RuCrTa6 (I4/mmm) by DFT-PBEsol => lowest zone-centre optic mode frequency (negative when imaginary) 113.0 cm-1
AuPt2Fe (P4/mmm) by EAM (force field) (remark: doubtful: it relaxed to a cell whose proportions differ from the given one's by over 8%) => lowest zone-centre optic mode frequency (negative when imaginary) 75.37 cm-1
Ti5MnRh4 (P4/mmm) by DFT-PBEsol => lowest zone-centre optic mode frequency (negative when imaginary) 46.28 cm-1
GaRu5Ti4 (P4/mmm) by DFT-PBEsol => lowest zone-centre optic mode frequency (negative when imaginary) 68.42 cm-1
Ti4HfN5 (Immm) by PET-OMat-S (machine-learned potential) => lowest zone-centre optic mode frequency (negative when imaginary) 129.6 cm-1
TiScP (P4/nmm) by PET-OMAD-S (machine-learned potential) => lowest zone-centre optic mode frequency (negative when imaginary) 190.0 cm-1
RhTiP (P-62m) by SevenNet-l3i5 (machine-learned potential) => lowest zone-centre optic mode frequency (negative when imaginary) -76.92 cm-1
IrMn2Si (F-43m) by DFT-PBEsol => lowest zone-centre optic mode frequency (negative when imaginary) 203.2 cm-1
CaCo2Si2N (I4/mmm) by PET-OMat-S (machine-learned potential) => lowest zone-centre optic mode frequency (negative when imaginary) 145.8 cm-1
Zn2PtCa (R3m) by PET-OMat-S (machine-learned potential) => lowest zone-centre optic mode frequency (negative when imaginary) 70.16 cm-1
La3NPSb (P21/m) by SevenNet-l3i5 (machine-learned potential) => lowest zone-centre optic mode frequency (negative when imaginary) 49.34 cm-1
Al4GaP4As (Cm) by DFT-PBEsol => lowest zone-centre optic mode frequency (negative when imaginary) 87.61 cm-1, ε_∞ (isotropic average) 9.027, orientationally averaged refractive index in the long-wavelength limit 3.005
Hf4GaAsN2 (P-6m2) by DFT-PBEsol => lowest zone-centre optic mode frequency (negative when imaginary) 69.68 cm-1
Ti2Sc2Ge2N (I4/mmm) by DFT-PBEsol => lowest zone-centre optic mode frequency (negative when imaginary) 122.8 cm-1
Ga2AuLa3 (P4/mmm) by PET-MAD-S 1.6 (machine-learned potential) => lowest zone-centre optic mode frequency (negative when imaginary) 43.66 cm-1
ZnCaSbH (R-3m) by MACE-MPA-0 (machine-learned potential) => lowest zone-centre optic mode frequency (negative when imaginary) 64.67 cm-1
CaP4 (P21/c) by DFT-PBEsol => lowest zone-centre optic mode frequency (negative when imaginary) 71.57 cm-1
Cu5Sc6Mg (Cmmm) by MACE-MPA-0 (machine-learned potential) => lowest zone-centre optic mode frequency (negative when imaginary) 42.18 cm-1
PtNbGe (P-6m2) by SevenNet-l3i5 (machine-learned potential) => lowest zone-centre optic mode frequency (negative when imaginary) 52.12 cm-1
IrTiHf2O8 (Cmm2) by SevenNet-0 (machine-learned potential) => lowest zone-centre optic mode frequency (negative when imaginary) 89.07 cm-1
InZn2Sr (R3m) by PET-OMat-S (machine-learned potential) => lowest zone-centre optic mode frequency (negative when imaginary) 77.08 cm-1
WZnCd2O6 (P21/c) by PET-MAD-S 1.6+D3(BJ) (machine-learned potential) => lowest zone-centre optic mode frequency (negative when imaginary) 57.95 cm-1
Hf3CSb (Cmcm) by DFT-PBEsol => lowest zone-centre optic mode frequency (negative when imaginary) 85.57 cm-1
AlLa6Te2 (P-62m) by DFT-PBEsol => lowest zone-centre optic mode frequency (negative when imaginary) -28.93 cm-1
LaPdZn2Si (Imm2) by DFT-PBEsol => lowest zone-centre optic mode frequency (negative when imaginary) 57.06 cm-1
BiGaPt2Zr2 (I-42d) by DFT-PBEsol => lowest zone-centre optic mode frequency (negative when imaginary) 81.93 cm-1
SrLi2Na2P2 (R-3m) by SevenNet-l3i5 (machine-learned potential) => lowest zone-centre optic mode frequency (negative when imaginary) 98.16 cm-1
Cd4AsSe2I (I-42m) by PET-OMat-S+D3(BJ) (machine-learned potential) => lowest zone-centre optic mode frequency (negative when imaginary) 29.02 cm-1
Nb6CP2 (C2/m) by SevenNet-l3i5 (machine-learned potential) => lowest zone-centre optic mode frequency (negative when imaginary) 94.41 cm-1
CuNb2Si2 (Immm) by PET-OMAD-S (machine-learned potential) => lowest zone-centre optic mode frequency (negative when imaginary) 119.8 cm-1
GaInSe2 (Pmm2) by rVV10 => lowest zone-centre optic mode frequency (negative when imaginary) 16.98 cm-1
Fe3Y2Si (P63/mmc) by DFT-PBEsol => lowest zone-centre optic mode frequency (negative when imaginary) 95.72 cm-1